Within r2SCAN+D3(BJ), HfZr2Cu (P4/mmm) (on the lattice of HfZr2Ag) is found to have an average DOS within approximately ±0.2 eV of the Fermi level of 0.762 states/eV per atom and an average Fermi velocity of 2.621 10⁵ m/s. Within AM05+SOC, Hf2WPt (Fm-3m) is found to have an average DOS within approximately ±0.2 eV of the Fermi level of 0.295 states/eV per atom. CoAsTe (No. 31) was studied in HSE, where its average DOS within approximately ±0.2 eV of the Fermi level equals 0.073 states/eV per atom. Within r2SCAN+rVV10, ZrMoSe3Te (No. 156) (+1.5% shear strain between [1-100] and [0001]) is found to have an average DOS within approximately ±0.2 eV of the Fermi level of 0.332 states/eV per atom, an energy relative to the unstrained structure of 0.154 meV per atom and a shear stress τ of 0.137 GPa.